{"compound": "monoclinic ordered Rb0.2K0.8F", "space_group": "C2/m", "system": "(100) surface, slab thickness = 11.0 Å", "method": "SevenNet-l3i5 (machine-learned potential)", "specific surface energy [J/m2]": 0.6}
{"compound": "rhombohedral ZnCaAsH", "space_group": "R-3m", "system": "(11-20) surface, slab thickness = 4.1 Å", "method": "PET-OMat-S (machine-learned potential)", "specific surface energy [J/m2]": 0.5}
{"compound": "tetragonal Co3Fe5", "space_group": "I4/mmm", "system": "(100) surface, slab thickness = 9.9 Å", "method": "r2SCAN", "specific surface energy [J/m2]": 2.7}
{"compound": "C14 ReBe2", "system": "(10-10) surface, slab thickness = 7.5 Å", "method": "PBEsol+SOC", "remark": "doubtful: it includes the strain energy of another functional's geometry", "specific surface energy [J/m2]": 3.9}
{"compound": "cubic SnPdScLi", "space_group": "F-43m", "system": "(110) surface, slab thickness = 6.8 Å", "method": "HISS+SOC", "remark": "doubtful: it includes the strain energy of another functional's geometry", "specific surface energy [J/m2]": 1.2}
{"compound": "rhombohedral GaIn4Te3Se2", "space_group": "R-3m", "system": "(11-20) surface, slab thickness = 8.4 Å", "method": "SG4", "remark": "doubtful: it includes the strain energy of another functional's geometry", "specific surface energy [J/m2]": 0.3}
{"compound": "tetragonal NiRh4", "space_group": "I4/mmm", "system": "(001) surface, slab thickness = 18.2 Å", "method": "r2SCAN", "specific surface energy [J/m2]": 2.7}
{"compound": "tetragonal MnYSiN", "space_group": "P4/nmm", "system": "(100) surface, slab thickness = 7.2 Å", "method": "HSE06", "remark": "doubtful: it includes the strain energy of another functional's geometry", "specific surface energy [J/m2]": 1.5}